amorphous HfO2 film surface with an areal OH density of 6.7/nm², reaction [C4H10O3Si]H* + Hf(NMe2)4 → [C4H10O3Si]Hf(NMe2)3* + HNMe2 (Hf(NMe2)4 = tetrakis(dimethylamido)hafnium) at a full inhibitor layer of butyltrihydroxysilane (bound by Si(nBu)(OH)3 + OH* → SiC4H11O3* + H2O; 4.2 per nm²), 1.19 nm² cell, gas at 10 Pa / transition-state theory on rev-vdW-DF2//r2SCAN+rVV10 (remark: not checked against measurements; one patch of a glass that a learned potential made; the reference layer relaxed to a lower form; with estimated vibrations) / activation energy of the reaction from the adsorbed state, from the local Arrhenius slope at 250 °C 0.45 eV / log k (base 10, k in s⁻¹) for the surface reaction from the adsorbed state at 250 °C 5.0 / base-10 logarithm of the reverse rate coefficient in s⁻¹ at 250 °C 7.1 / log10 of the reactive uptake coefficient at 250 °C -8.7
bare Ru(0001) slab, reaction RuO4 → RuO3* + O* at a full inhibitor layer of 1-hexyne (bound by BuCCH → C6H9* + ½ H2; 6.3 per nm²), less one molecule per cell,, 1.57 nm² cell, gas at 10 Pa / transition-state theory on rev-vdW-DF2//r2SCAN+rVV10 (remark: not checked against measurements; a structure isn't fully relaxed; from a constrained structure, not a true saddle; the adsorbed precursor is ionized, so this holds only at about one per cell; the inhibitors move aside, over an unknown barrier; the top may be a constrained point on the way into the layer; with estimated vibrations) / log10 of net reaction events per site per second at 150 °C, disregarding competing reactions 2.3 / log10 of net reaction events per site per second at 250 °C, disregarding competing reactions 1.9 / log10 of net reaction events per site per second at 350 °C, disregarding competing reactions 1.4
amorphous SiO2 film surface with an areal OH density of 4.1/nm², reaction O-H* + RuCpEt(CO)2 → O-RuEt(CO)2* + CpH (RuCpEt(CO)2 = dicarbonyl(cyclopentadienyl)(ethyl)ruthenium) at a full inhibitor layer of bis(dimethylamino)dimethylsilane (bound by SiMe2(NMe2)2 + H* → SiC4H12N* + C2H7N; 2.1 per nm²), 1.45 nm² cell, gas at 10 Pa / transition-state theory on r2SCAN+rVV10 (remark: not checked against measurements; an unconfirmed saddle; one patch of a glass that a learned potential made; the slab has a lower form; with estimated vibrations) / activation energy of the reaction from the adsorbed state, from the local Arrhenius slope at 250 °C 2.22 eV / log₁₀ of the Arrhenius prefactor for the surface reaction starting from the adsorbed state, in s⁻¹, at 250 °C 12.0 / log k (base 10, k in s⁻¹) for the surface reaction from the adsorbed state at 250 °C -9.4 / base-10 logarithm of the reverse rate coefficient in s⁻¹ at 250 °C 12.3 / log10 of the reactive uptake coefficient at 250 °C -20.9
clean TiN(100), reaction Mo(cht)(CO)3 → C10H7MoO3* + H* (by C-H scission, on the surface's metal atoms; Mo(cht)(CO)3 = tricarbonyl(cycloheptatriene)molybdenum) at a full inhibitor layer of acetylacetone (enol) (bound by Hacac → C5H7O2* + ½ H2; 3.4 per nm²), 1.78 nm² cell / r2SCAN+rVV10 (remark: not checked against measurements; from a constrained structure, not a true saddle) / transition-state energy referenced to the reactants at infinite separation 4.30 eV / change in transition-state energy on inhibition, inhibited minus uninhibited, most favourable site on each surface 5.02 eV
a-WO3 with 4.1 OH/nm² (W native oxide model), reaction O-H* + HfCl4 → O-HfCl3* + HCl at a full inhibitor layer of butylphosphonic acid (bound by BuPO3H2 + OH* → PC4H10O3* + H2O; 1.4 per nm²), less one molecule per cell,, 1.46 nm² cell, gas at 10 Pa / transition-state theory on ωB97M-V//r2SCAN+rVV10 (remark: not checked against measurements; one patch of a glass that a learned potential made; with estimated vibrations) / log10 of net reaction events per site per second at 150 °C, disregarding competing reactions 4.1 / log10 of net reaction events per site per second at 250 °C, disregarding competing reactions 4.1 / log10 of net reaction events per site per second at 350 °C, disregarding competing reactions 3.8
bare W(110) slab, MoCl5 adsorbed on a full inhibitor layer of HCOOH (bound by HCOOH → CHO2* + ½ H2; 7.4 per nm²), 1.48 nm² cell / transition-state theory on optB88-vdW//r2SCAN+rVV10 (remark: not checked against measurements; with estimated vibrations) / log10 of the rate constant for non-dissociative desorption in s⁻¹ at 250 °C 1.3 / log10 of the rate constant for non-dissociative desorption in s⁻¹ at 400 °C 5.2 / log10 of the rate constant for non-dissociative desorption in s⁻¹ at 550 °C 7.6
bare Cu(111) slab, reaction Ru(chd)(CO)3 → Ru(CO)3* + chd* (Ru(chd)(CO)3 = tricarbonyl(1,3-cyclohexadiene)ruthenium) at a full inhibitor layer of aniline (bound by aniline → C6H6N* + ½ H2; 5.4 per nm²), 1.48 nm² cell, gas at 10 Pa / transition-state theory on r2SCAN+rVV10 (remark: not checked against measurements; a surface atom is drawn up, over an unknown barrier; from a constrained structure, not a true saddle; the final products' energy is unknown; with estimated vibrations) / log10 of net reaction events per site per second at 150 °C, disregarding competing reactions -36.6 / log10 of net reaction events per site per second at 250 °C, disregarding competing reactions -29.7 / log10 of net reaction events per site per second at 350 °C, disregarding competing reactions -24.9
bare Mo(110) slab, reaction C8H17S* → C8H17* + S* at a full inhibitor layer of 1-octanethiol (bound by OctSH → C8H17S* + ½ H2; 5.9 per nm²), 1.54 nm² cell / transition-state theory on r2SCAN+rVV10 (remark: this method missed its lab check on layers' densities and losses; with estimated vibrations) / Arrhenius activation energy for the forward reaction (250 °C) 0.70 eV / log10 A_fwd (pre-exponential in s⁻¹, T = 250 °C) 13.4 / decadic logarithm of the rate constant for the forward step in s⁻¹ at 250 °C 6.7 / log10(forward TOF / s⁻¹) at 250 °C, without the back reaction 6.7
bare Co(0001) slab, MoCl5 adsorbed on a full inhibitor layer of butanal (bound by butanal → C4H7O* + ½ H2; 6.1 per nm²), 1.47 nm² cell / transition-state theory on rev-vdW-DF2//r2SCAN+rVV10 (remark: not checked against measurements; the adsorbed precursor is ionized, so this holds only at about one per cell; with estimated vibrations) / Arrhenius activation energy for molecular desorption (400 °C) 0.72 eV / log10 of the rate constant for non-dissociative desorption in s⁻¹ at 250 °C 9.9 / log10 of the rate constant for non-dissociative desorption in s⁻¹ at 400 °C 11.4 / log10 of the rate constant for non-dissociative desorption in s⁻¹ at 550 °C 12.4
amorphous Si3N4 with 4.3 NH2 and 4.3 NH per 100 Å² of surface, H2 adsorbed on a full inhibitor layer of butyltrihydroxysilane (bound by Si(nBu)(OH)3 + NH2* → SiC4H11O3* + NH3; 3.4 per nm²), 1.16 nm² cell / optB88-vdW//r2SCAN+rVV10 (remark: r2SCAN+rVV10 missed its lab check on layers' densities and losses; one patch of a glass that a learned potential made; the slab has a lower form) / molecular adsorption energy (negative if bound) -0.07 eV
wurtzite CoO(0001) with 5.7 bridging OH per nm² (a model of cobalt's native oxide), reaction Ru(PhEt)(Et-chd) → Ru(PhEt)* + Et-chd (Ru(PhEt)(Et-chd) = (1-ethyl-1,4-cyclohexadiene)(ethylbenzene)ruthenium), 1.40 nm² cell / optB88-vdW//r2SCAN+rVV10 (remark: r2SCAN+rVV10 missed its lab check on barriers; a lower path may exist; crowded by its periodic images; this method nearly closes the oxide's gap) / activation barrier from the adsorbed state 1.04 eV